DFT results

## PtSr3LiO6 (R-3c)
DFT-r2SCAN results
plasma frequency: 1.02 eV
rms Fermi velocity: 1.04 ×10⁵ m/s
resistivity times mean free path: 54.5 ×10⁻¹⁶ Ω m²
lowest plasma frequency: 0.87 eV
highest plasma frequency: 1.27 eV
resistivity times mean free path along best axis: 40.3 ×10⁻¹⁶ Ω m²

## PuZnKSe3 (Cmcm)
r2SCAN+rVV10 results
quadrupole coupling size (Zn): 11.7 MHz
highest NQR line (Zn): 3.46 MHz

## Ga3YCa (Cmcm)
DFT-r2SCAN results
mean Bader charge (Ca): 1.40 e
mean Bader charge (Y): 1.59 e
mean Bader charge (Ga): -1.00 e

## Ca2TiIr4Si3 (P-4m2)
DFT-r2SCAN results
states at the Fermi level per eV per atom of its element (Ca 3d): 0.31
states at the Fermi level per eV per atom of its element (Ti 3d): 0.84
states at the Fermi level per eV per atom of its element (Ir 5d): 0.28
states at the Fermi level per eV per atom of its element (Si 3p): 0.28

## C12H8Cl2CoN4 (Fdd2)
r2SCAN+rVV10 results
energy above hull: 281 meV/atom
cohesive energy: 5.15 eV/atom
density: 1.81 g/cm³

## CrCa2AsO6 (P2_1/m)
r2SCAN+U results
mean Bader charge (Ca): 1.60 e
mean Bader charge (Cr): 1.89 e
mean Bader charge (As): 2.85 e
mean Bader charge (O): -1.32 e

## Sc8Ge3Se4S (R-3m)
DFT-r2SCAN results
mean interband ε2 from 800 to 2500 nm: 7.6

## Y2Zr2N3 (C2/m)
DFT-r2SCAN results
permittivity at 633 nm (ε1): 0.56
permittivity at 633 nm (ε2): 9.7